Computed values

| formula | space group | case | functional | remark | result |
|---|---|---|---|---|---|
| (110) YScAgCu surface | P4mm | 9.5 Å thick film | HSEsol | - | calculated bandgap 0.00 eV |
| Ga4TeS3 | P3m1 | neutral Te on the Ga site (Te(Ga)) (site 4 of 4), 32-atom supercell, elemental reference states | rVV10 | - | ΔE_f 3.23 eV |
| β-In2S3 | - | Ga incorporated on the In sublattice (Ga(In)) (site 1 of 3), site fraction 1/16 | GGA-PBEsol | - | substitution energy 0.06 eV |
| InGa5Al2N8 | Cm | - | HISS+SOC | - | calculated largest E_g near the Fermi energy 4.058 eV; calculated highest occupied to lowest unoccupied eigenvalue gap 4.058 eV |
| (110) MgTaRu2 surface | Fm-3m | 6.6 Å thick film | PBEsol+DMFT | - | largest persistent d-electron local moment in the paramagnet 0.107 μ_B; instantaneous d-shell moment (maximum over sites) 1.460 μ_B; quasiparticle mass enhancement factor m*/m_b 1.160 |
| beta-CoAl | - | Hg incorporated on the Al sublattice (Hg(Al)), site fraction 1/16 | LDA | - | N(E) within ~0.4 eV of E_F 0.509 states/eV per atom |
| Ti5In4 | - | (110) surface slab, approximately 7 Å thick | PBEsol+DMFT | - | largest persistent d-electron local moment in the paramagnet 0.478 μ_B; instantaneous d-shell moment (maximum over sites) 1.727 μ_B; quasiparticle mass enhancement factor m*/m_b 1.284 |
| Ga3AlP2Sb2 | C2 | neutral Ga on the Sb site (Ga(Sb)), 32-atom supercell, elemental reference states | LDA | doubtful: it includes the strain energy of another functional's geometry | ΔE_f 1.63 eV |
| La2AsTe | P4/mmm | neutral native Te interstitial (Te(i)), 32-atom simulation cell | LDA | - | N(E) within ~0.4 eV of E_F 0.444 states/eV per atom |
| Ca3Pd2In3Ge | P31m | neutral native Ca interstitial (Ca(i)), 27-atom simulation cell | vdW-DF2 | - | N(E) within ~0.4 eV of E_F 0.441 states/eV per atom |
| KCuS | Pnma | Pb incorporated on the Cu sublattice (Pb(Cu)), site fraction 1/8 | MACE-MPA-0 (machine-learned potential) | - | substitution energy 0.93 eV |
| (11-20) MgGa surface | P-6m2 | 4.7 Å thick film | vdW-DF2 | doubtful: it includes the strain energy of another functional's geometry | surface formation energy 0.38 J m-2 |
| (11-20) Rb4SSe surface | R-3m | 11.0 Å thick film | PBEsol+D3(BJ) | doubtful: it includes the strain energy of another functional's geometry | surface formation energy 0.36 J m-2 |
| (0001) Bi2S3 surface | R-3c | 6.2 Å thick film | r²SCAN | - | IP 5.11 eV |
| CaLaCd2 | Fm-3m | Sc incorporated on the Ca sublattice (Sc(Ca)), 12.5% Sc doping | r²SCAN | - | N(E) within ~0.4 eV of E_F 0.678 states/eV per atom |
| Li2ZnSiS4 | I-4 | - | HSE06 | - | volume per atom 19.5 Å³ per atom |